Calculated properties

W2Pt4CuNi in P4/nmm was studied in r²SCAN, where its E_form equals -0.19 eV per atom. Within LDA, TiZrSnS6 in R-3 (R-3 order with 100% unlike pairs) (remark: doubtful: it includes the strain energy of another functional's geometry) is found to have an E_form of -1.13 eV per atom. La2NiCuGe4 in Amm2 was studied in SevenNet-0 (machine-learned potential), where its E_form equals -0.74 eV per atom. Cs2Sn2O5 in C2/m was studied in MACE-MPA-0 (machine-learned potential), where its E_form equals -1.66 eV per atom. Within PBEsol, Cd8SeTe7 in Pmm2 is found to have an E_form of -0.40 eV per atom. Ti3Ir2Cu in P-3m1 was studied in r2SCAN+rVV10 (remark: doubtful: it includes the strain energy of another functional's geometry), where its E_form equals -0.72 eV per atom. PtSeTe in C2/m was studied in optB88-vdW, where its E_form equals -0.35 eV per atom. Within PET-MAD-S 1.6+D3(BJ) (machine-learned potential), K2Na2PoS in P4/nmm is found to have an E_form of -1.22 eV per atom. Fe7Co9 in I4/mmm was studied in r²SCAN, where its E_form equals 0.27 eV per atom. V2PdCu in P4/mmm was studied in r²SCAN, where its E_form equals -0.05 eV per atom. Y2Co3RuGe4 in P-4m2 was studied in MS0, where its E_form equals -0.70 eV per atom. Within LDA, BaCdO2 in P4/nmm is found to have an E_form of -2.15 eV per atom. Within TM, Co3Cu3Sn2 in Pmmm (remark: doubtful: it includes the strain energy of another functional's geometry) is found to have an E_form of 0.01 eV per atom. Within OFR2, LaSr3Pd in I4mm is found to have an E_form of -0.18 eV per atom. BaZn2P2 in P-3m1 was studied in BEEF-vdW, where its E_form equals -0.68 eV per atom. Ti2Co in I4/mcm was studied in SCAN (remark: doubtful: it includes the strain energy of another functional's geometry), where its E_form equals -0.28 eV per atom.